[r²SCAN+rVV10] Bi₂Pd₂K [C2/m]: electrons per atom (filled shells, K 3p) = 6.0, band centre from the Fermi level (filled shells, K 3p) = -14.67 eV, electrons per atom (filled shells, Pd 4d) = 9.4, band centre from the Fermi level (filled shells, Pd 4d) = -2.96 eV, electrons per atom (filled shells, Bi 6s) = 1.8, band centre from the Fermi level (filled shells, Bi 6s) = -11.20 eV
[r²SCAN+rVV10] C₁₇H₁₇N₃ [P-1]: electrons per atom (filled shells, C 2p) = 2.9, band centre from the valence band top (filled shells, C 2p) = -4.57 eV, electrons per atom (filled shells, H 1s) = 0.7, band centre from the valence band top (filled shells, H 1s) = -5.27 eV, electrons per atom (filled shells, N 2p) = 3.1, band centre from the valence band top (filled shells, N 2p) = -4.47 eV
[r2SCAN] La2Mg2Ru [C2/c]: electrons per atom (filled shells, La 5d) = 2.5, band centre from the Fermi level (filled shells, La 5d) = -1.63 eV, electrons per atom (filled shells, La 4f) = 0.2, band centre from the Fermi level (filled shells, La 4f) = -1.57 eV, electrons per atom (filled shells, Ru 4d) = 7.6, band centre from the Fermi level (filled shells, Ru 4d) = -2.09 eV
[r2SCAN] Al₂Zr₂Y [P4/mbm]: electrons per atom (filled shells, Y 4d) = 2.1, band centre from the Fermi level (filled shells, Y 4d) = -1.18 eV, electrons per atom (filled shells, Zr 4d) = 3.1, band centre from the Fermi level (filled shells, Zr 4d) = -1.26 eV, electrons per atom (filled shells, Al 3p) = 2.3, band centre from the Fermi level (filled shells, Al 3p) = -2.00 eV
[r²SCAN+U] Ta₂CrO₆ [C2/m]: electrons per atom (filled shells, Cr 3d) = 4.3, band centre from the valence band top (filled shells, Cr 3d) = -1.68 eV, electrons per atom (filled shells, Ta 5d) = 2.4, band centre from the valence band top (filled shells, Ta 5d) = -6.28 eV, electrons per atom (filled shells, O 2p) = 4.9, band centre from the valence band top (filled shells, O 2p) = -5.11 eV
[r2SCAN] Co₆Mn₅As [Immm]: electrons per atom (filled shells, Mn 3d) = 5.7, band centre from the Fermi level (filled shells, Mn 3d) = -2.19 eV, electrons per atom (filled shells, Co 3d) = 7.9, band centre from the Fermi level (filled shells, Co 3d) = -1.89 eV, electrons per atom (filled shells, As 4s) = 1.6, band centre from the Fermi level (filled shells, As 4s) = -12.58 eV
[r²SCAN+rVV10] C₁₄H₁₀FN₃O [P-1]: electrons per atom (filled shells, C 2p) = 2.7, band centre from the valence band top (filled shells, C 2p) = -5.31 eV, electrons per atom (filled shells, H 1s) = 0.6, band centre from the valence band top (filled shells, H 1s) = -6.58 eV, electrons per atom (filled shells, O 2p) = 4.7, band centre from the valence band top (filled shells, O 2p) = -4.07 eV
[r2SCAN] SnTiZr₂O₈ [P2]: electrons per atom (filled shells, Sn 5p) = 0.8, band centre from the valence band top (filled shells, Sn 5p) = -3.79 eV, electrons per atom (filled shells, O 2p) = 4.9, band centre from the valence band top (filled shells, O 2p) = -2.04 eV
[r2SCAN] GaCuPd₃ [Cmcm]: electrons per atom (filled shells, Ga 4p) = 2.2, band centre from the Fermi level (filled shells, Ga 4p) = -4.20 eV
[r2SCAN] AlLaGe [P-6m2]: electrons per atom (filled shells, La 5d) = 2.3, band centre from the Fermi level (filled shells, La 5d) = -2.20 eV, electrons per atom (filled shells, La 4f) = 0.1, band centre from the Fermi level (filled shells, La 4f) = -1.96 eV, electrons per atom (filled shells, Al 3p) = 2.0, band centre from the Fermi level (filled shells, Al 3p) = -3.56 eV
[r2SCAN] Rh₂BaLiAs₂ [P-3m1]: electrons per atom (filled shells, Ba 5p) = 6.0, band centre from the Fermi level (filled shells, Ba 5p) = -13.68 eV, electrons per atom (filled shells, Rh 4d) = 8.5, band centre from the Fermi level (filled shells, Rh 4d) = -2.66 eV, electrons per atom (filled shells, As 4s) = 1.7, band centre from the Fermi level (filled shells, As 4s) = -11.58 eV
[r²SCAN+rVV10] TaAsO₄ [C2/m]: electrons per atom (filled shells, O 2p) = 4.9, band centre from the valence band top (filled shells, O 2p) = -2.91 eV